Simulation summary

When an F atom (bonded to C; one of 3 alike) of intact adsorbed hexafluorobutadiene on bare W(110) surface (0.88 nm⁻² coverage) is calculated with PBEsol ΔSCF on r2SCAN+rVV10 geometries (remark: not checked against measurements; at best metastable, as a reacted form is lower), the ΔE_B(F 1s) + Φ(adsorbate-free surface), relative to the average over 3 F bonded to C in gaseous C₄F₆ is -3.55 eV.
When an F atom (bonded to In of the surface) of the adsorbed product of the step WF6 → WF5* + F* on clean InAs(110) slab (0.64 nm⁻² coverage) is calculated with HSE06 ΔSCF on r2SCAN+rVV10 geometries (remark: not checked against measurements; the product may have lower forms), the ΔBE(F 1s) vs. F bonded to W in WF₆(g) is -6.31 eV.
We ran PBEsol ΔSCF on r2SCAN+rVV10 geometries on an F atom (bonded to W, and to Hf of the surface; F-W 1.96 Å, F-surface Hf 2.36 Å) of intact adsorbed WF6 on bare monoclinic HfO2(001) (coverage 0.95 per nm²) (remark: not checked against measurements; the surface is metastable, as it has a lower form; at best metastable, as a reacted form is lower; a bond of the surface opens) and found that its ΔBE(F 1s) vs. F bonded to W in WF₆(g) is -1.70 eV.
When an F atom (in C5HF6O2; bonded to C; one of 6 alike) of reacted hexafluoroacetylacetone (enol) (split into C5HF6O2 (on In) and H (on O)) on fluorinated bixbyite In2O3(111), with 3.4 bridging F per nm² (coverage 0.56 per nm²) is calculated with HSE06 ΔSCF on r2SCAN+rVV10 geometries (remark: not checked against measurements; other products may be lower), the F 1s binding energy shift with respect to F bonded to C in Hhfac vapor, average of 6 like atoms is -0.90 eV.